Simulation summary

Rb2PbSe2O8 (space group R-3m) | r2SCAN meta-GGA | calculated band gap 4.3 eV